compound  case  functional  remark  quadrupole coupling C_Q of ¹⁷O [MHz]  field-gradient asymmetry η
amorphous InGaZnO₄ generated with a cooling rate of 270 K/ps  O atom (bonded to 3 In and 1 Zn; 3.98 Å from the defect) at interstitial H (charge +1; as a hydroxyl; nearest metals Zn at 2.5 Å, Ga at 2.6 Å, In at 2.6 Å, Zn at 2.9 Å and In at 3.1 Å)  r²SCAN  such values missed their lab check; a learned potential made the glass  2.60  0.28